First-principles data

Formula & Symmetry & Method & Remark & Bulk modulus [GPa] \\
\hline
rhombohedral Sr2NiCu intermetallic & R3m & PBEsol & - & 27 \\
tetragonal PtNi8 intermetallic & I4/mmm & r²SCAN & - & 222 \\
tetragonal Pd5Au2Cu intermetallic & I4/mmm & EAM (force field) & - & 176 \\
trigonal RbLiSnCl6 (rubidium lithium tin chloride) & P312 & SevenNet-l3i5+D3(BJ) (machine-learned potential) & - & 16 \\
cubic As3Rh4SbZr4 & P-43m & r²SCAN & - & 156 \\
trigonal Ir2InO6 (iridium indium oxide) & P-31m & SevenNet-l3i5 (machine-learned potential) & doubtful: the cell is unstable against strain in DFT & 131 \\
orthorhombic LaAuIn intermetallic & Pnma & PBEsol & - & 80 \\
tetragonal Sc2IrO6 (scandium iridium oxide) & P4_2/mnm & PBEsol & - & 194 \\
monoclinic NbCrMo4 intermetallic & P2/m & r²SCAN & - & 249 \\
orthorhombic ZrCoCu2 intermetallic & Fmmm & SevenNet-l3i5 (machine-learned potential) & - & 150 \\
Zr2TiGa2 & P4/mbm & PBEsol & - & 123 \\
hexagonal MgLaRu intermetallic & P-62m & MACE-MPA-0 (machine-learned potential) & - & 74 \\
orthorhombic ordered ZrS1.5Se0.5 & Pmn2_1 & PET-MAD-S 1.6+D3(BJ) (machine-learned potential) & - & 35 \\
tetragonal Sc5Ru4Rh intermetallic & P4/mmm & PET-MAD-S 1.6 (machine-learned potential) & - & 128 \\
orthorhombic Ir5Al6 intermetallic & Immm & PBEsol & - & 212 \\
trigonal Ba2YS3 (barium yttrium sulfide) & P-3m1 & PBEsol & - & 62 \\
tetragonal tetratantalum hafnium pentacarbide & I4/mmm & PBEsol & - & 327 \\
orthorhombic GeNi3Pd2RuSi2 & Amm2 & PET-OMat-S (machine-learned potential) & - & 191 \\
tetragonal PdAuSn intermetallic & I4mm & PBEsol & - & 134 \\
tetragonal BaMgAu intermetallic & P4/nmm & PBEsol & - & 25 \\
orthorhombic ZrInSb2 (zirconium indium antimonide) & Amm2 & MACE-MPA-0 (machine-learned potential) & - & 67 \\
chalcopyrite cadmium tin phosphide & I-42d & r²SCAN & - & 65 \\
orthorhombic Co4Ni intermetallic & Immm & MEAM (force field) & - & 201 \\
tetragonal Co2Pt3 intermetallic & I4/mmm & MACE-MPA-0 (machine-learned potential) & - & 247 \\